bare Ge(001)-2×1 surface, reaction SiHCl3(g) → SiCl3* + H* (dissociative adsorption; SiCl3 goes to the Sn atom and H to the Ge atom) at the two atoms of one dimer (bare Ge and bare Sn), periodic surface cell, 2.56 nm²
functional: r2SCAN+rVV10
remark: not checked against measurements
E_ads before reaction (negative = bound): -0.44 eV
reaction energy ΔE, separated reactants → product: -1.40 eV

(101)-oriented alpha-cristobalite SiO2 with a silanol number of 4.9 OH/nm2 (all single silanols), reaction O-SiH(NMe2)(OH)* + H2O → O-SiH(OH)2* + HNMe2 (co-reactant's ligand exchange; following O-H* + SiH(NMe2)3 → O-SiH(NMe2)2* + HNMe2 and then O-SiH(NMe2)2* + H2O → O-SiH(NMe2)(OH)* + HNMe2; the grafted Si is bonded to one O of the surface), slab area 1.63 nm² per cell
functional: RPBE//r2SCAN+rVV10
remark: not checked against measurements
adsorption energy E_ads of the reactant (negative = exothermic): -0.46 eV
reaction energy after byproduct desorption, relative to the separated reactants: -0.31 eV
reaction energy from separated reactants to separated products at the most favorable site found: -0.69 eV

hydroxylated β-Ga2O3(010) with 5.8 terminal and 5.8 bridging OH/nm², reaction O-H* + GaBr3 → O-GaBr2* + HBr (first ligand exchange), periodic surface cell, 1.37 nm²
functional: ωB97M-V//r2SCAN+rVV10
remark: not checked against measurements
E_ads before reaction (negative = bound): -1.86 eV
net reaction energy including product desorption, from separated reactants to separated products: -0.72 eV
reaction energy at the most stable site found, from separated reactants to separated products: -1.22 eV
energy change from separated reactants to products still adsorbed on the surface: -1.05 eV
energy cost of desorbing the gaseous product from the surface: 0.33 eV

clean monoclinic HfO2(-111), reaction SiH4 → SiH3* + H* (dissociative adsorption), slab area 1.31 nm² per cell
functional: rev-vdW-DF2//r2SCAN+rVV10
remark: not checked against measurements
adsorption energy E_ads of the reactant (negative = exothermic): -0.57 eV
product energy relative to the isolated reactants: -0.57 eV
reaction energy referenced to the separated reactants, for the most favorable site found: -0.71 eV

bare InN(000-1)-2×2 surface with In adatoms, reaction Ga(C2H5)3(g) → Ga(C2H5)2* + C2H5* (dissociative adsorption; Ga(C2H5)2 goes to the N rest atom and C2H5 to the In adatom) at an adatom and the nearest rest atom (bare In and bare N), periodic surface cell, 1.30 nm²
functional: r2SCAN+rVV10
remark: not checked against measurements
E_ads before reaction (negative = bound): -2.55 eV
reaction energy ΔE, separated reactants → product: -3.46 eV

Si0.5Ge0.5(100)-(2×1):H (one H per dimer atom), etch step H2O2(g) → H2O (near the surface, with no covalent bond to it) + O (on a further Ge and its neighbour Ge), with the surface's Ge-Ge and Ge-Ge parted (the first reaction of H2O2 near the Ge-Ge back bond of (*Ge)(*Si)(*SiH)GeH), near the site: one Ge that starts bonded to Si at 2.38, Ge at 2.44, Ge at 2.44 and Ge at 2.46 Å, 1.22 nm² cell
functional: HSE06-D3(BJ)//r2SCAN+rVV10
remark: not checked against measurements; one random arrangement of the alloy
adsorption energy E_ads before reaction (negative = exothermic): -0.25 eV
ΔE (separated reactants → product): -1.18 eV

(110) surface of silicon with every outermost atom terminated by a single fluorine atom, etch step (*Si)(*SiF)SiF2 + HCl(g) → (*Si)SiClF2 + *SiHF (HCl breaking the Si-Si chain bond; once the site has reacted with 1 F2), supercell cross-section 1.25 nm²
functional: HSE06-D3(BJ)//r2SCAN+rVV10 with a ωB97M-V cluster correction
remark: not checked against measurements
adsorption energy E_ads before reaction (negative = exothermic): -0.25 eV
ΔE (separated reactants → product): -0.48 eV

(0001) facet of LaF3, ligand transfer F* + SiBr(CH3)3 → Br* + SiF(CH3)3, which hands Br to a top La atom (originally bonded to 9 F), 1.33 nm^2 surface supercell
functional: RPBE//r2SCAN+rVV10
remark: not checked against measurements
E_ads before reaction (negative = bound): 0.34 eV
reaction energy ΔE = E(separated products) − E(separated reactants): -0.32 eV
reaction energy with products still adsorbed, relative to the separated reactants: 1.00 eV

GaN(0001) with 0.75 ML F (relative to top-layer Ga), ligand transfer F* + SiCl4 → Cl* + SiFCl3, which hands Cl to a top Ga atom (originally bonded to 3 N and 3 F), 1.40 nm^2 surface supercell
functional: RPBE//r2SCAN+rVV10
remark: not checked against measurements; the polar slab has an unscreened field
E_ads before reaction (negative = bound): 0.75 eV
net reaction energy including product desorption, relative to the separated reactants, for the lowest-energy surface form found: -0.77 eV

clean InP(110), reaction Te(C2H5)2(g) → TeC2H5* + C2H5* (dissociative adsorption; TeC2H5 goes to the In atom and C2H5 to the P atom) at two bonded surface atoms (bare In and bare P), 1.47 nm² cell
functional: HSE06-D3(BJ)//r2SCAN+rVV10
remark: not checked against measurements
adsorption energy E_ads of the reactant (negative = exothermic): -1.69 eV
product energy relative to the isolated reactants: -2.09 eV

mono-H-terminated Ge(111), one H per top-layer Ge, etch step (*Ge)3GeI + HI(g) → (*Ge)2GeI2 + *GeH (HI breaking the Ge-Ge back bond), 1.25 nm^2 surface supercell
functional: r2SCAN+rVV10
remark: not checked against measurements
E_ads before reaction (negative = bound): -0.23 eV
energy of reaction at the most stable site found, referenced to the separated reactants: 0.66 eV

non-crystalline HfF4, ligand transfer F* + BBr3 → Br* + BFBr2, which hands Br to a top Hf atom (originally bonded to 6 F), 1.39 nm^2 surface supercell
functional: rev-vdW-DF2//r2SCAN+rVV10
remark: not checked against measurements; one site of one small amorphous model
E_ads before reaction (negative = bound): -0.45 eV
reaction energy ΔE = E(separated products) − E(separated reactants): -0.44 eV
reaction energy with products still adsorbed, relative to the separated reactants: -0.51 eV
desorption energy of the gaseous reaction product: 0.07 eV

H-passivated AlN(0001) (2×2) surface with N adatoms, reaction CH3(g) + H* → CH4(g) (abstraction by a radical) at a surface N adatom, periodic surface cell, 1.00 nm²
functional: RPBE//r2SCAN+rVV10
remark: not checked against measurements; an electron probably moves on adsorption; the surface has already gained unpaired spins
E_ads before reaction (negative = bound): -0.22 eV

β-Si3N4(0001) (θ_F = 6.0 nm⁻², θ_NH = 6.0 nm⁻²), ligand transfer F* + HBr → Br* + HF, which hands Br to a top Si atom (originally bonded to 3 N and 1 F), 1.50 nm^2 surface supercell
functional: ωB97M-V//r2SCAN+rVV10 with a CCSD(T) cluster correction
remark: not checked against measurements
E_ads before reaction (negative = bound): -0.27 eV
reaction energy ΔE = E(separated products) − E(separated reactants): 0.70 eV
reaction energy with products still adsorbed, relative to the separated reactants: 0.51 eV
desorption energy of the gaseous reaction product: 0.19 eV

hydroxylated (0001) surface of hexagonal La2O3 with 10.0 OH groups per nm², reaction O-La(C5H5)2* + H2O → O-La(C5H5)(OH)* + CpH (co-reactant's ligand exchange; following O-H* + LaCp3 → O-La(C5H5)2* + CpH; the grafted La is bonded to one O and two OH of the surface), periodic surface cell, 1.20 nm²
functional: HSE06-D3(BJ)//r2SCAN+rVV10
remark: not checked against measurements; the reference surface relaxed to a lower form; the surface rearranged as it relaxed
E_ads before reaction (negative = bound): -0.93 eV
net reaction energy including product desorption, from separated reactants to separated products: 0.33 eV
energy change from separated reactants to products still adsorbed on the surface: -0.33 eV
energy cost of desorbing the gaseous product from the surface: 0.66 eV

chlorinated α-Al2O3(0001) bearing 5.1 nm⁻² terminal Cl and 5.1 nm⁻² bridging OH, reaction O-H* + SiCl4 → O-SiCl3* + HCl (first ligand exchange), slab area 1.37 nm² per cell
functional: HSE06-D3(BJ)//r2SCAN+rVV10
remark: not checked against measurements
adsorption energy E_ads of the reactant (negative = exothermic): -0.33 eV
reaction energy after byproduct desorption, relative to the separated reactants: 1.73 eV
reaction energy from separated reactants to separated products at the most favorable site found: 1.51 eV
relative energy of the adsorbed product state before desorption (separated reactants = 0): 1.55 eV
ΔE for desorption of the volatile product: 0.18 eV

bare monoclinic ZrO2(001), etch step *ZrCl + HCl(g) → *ZrCl-Cl + H (on 1 O), where Cl is shared with Zr (HCl splitting its H-Cl bond; once the site has reacted with 1 HCl), 1.07 nm² cell
functional: HSE06-D3(BJ)//r2SCAN+rVV10
remark: not checked against measurements; the surface is metastable, as it has a lower form
adsorption energy E_ads before reaction (negative = exothermic): -0.52 eV
ΔE (separated reactants → product): -1.19 eV
E_product,min − E_reactants for the same dissociation, product bonding not necessarily as written: -2.01 eV

Si2N2O (amorphous, surface groups per nm²: 1.7 NH2, 3.4 OH, 3.4 NH), etch step (*N)(*O)2Si(NH2) + HF(g) → (*N)(*O)SiF(NH2) + *OH (HF breaking the Si-O back bond), Si center, neighbors before reaction O (1.63 Å), O (1.64 Å), N (1.71 Å) and N (1.72 Å), scission of the 1.63 Å bond, 1.18 nm² cell
functional: rev-vdW-DF2//r2SCAN+rVV10
remark: not checked against measurements; one patch of a glass that a learned potential made; one site of one small amorphous model; the surface is metastable, as it has a lower form
adsorption energy E_ads before reaction (negative = exothermic): -0.94 eV
energy of reaction from isolated reactants to product at the most favorable site sampled: -0.49 eV

clean Ni(111) slab, etch step NF3(g) → 2 F (each on 3 Ni) + NF (on 3 Ni) (NF3 breaking its N-F bond), 0.83 nm^2 surface supercell
functional: r2SCAN+rVV10
remark: not checked against measurements
E_ads before reaction (negative = bound): -0.44 eV
ΔE_rxn (separated reactants → product): -6.03 eV

fivefold-coordinated site on the α-AlF3 (01-12) surface, ligand transfer F* + SiCl3(CH3) → Cl* + SiFCl2(CH3), which hands Cl to a top Al atom (originally bonded to 5 F), 1.92 nm^2 surface supercell
functional: r2SCAN+rVV10
remark: not checked against measurements
E_ads before reaction (negative = bound): -0.86 eV
reaction energy with products still adsorbed, relative to the separated reactants: -0.81 eV

InF3(01-12), ligand transfer F* + HCOOH → HCOO* + HF, which hands HCOO to a top In atom (originally bonded to 6 F), 1.17 nm² cell
functional: RPBE//r2SCAN+rVV10
remark: not checked against measurements
E_ads before reaction (negative = bound): -0.58 eV
reaction energy with products still adsorbed, relative to the separated reactants: 0.38 eV
net reaction energy including product desorption, relative to the separated reactants, for the lowest-energy surface form found: -0.30 eV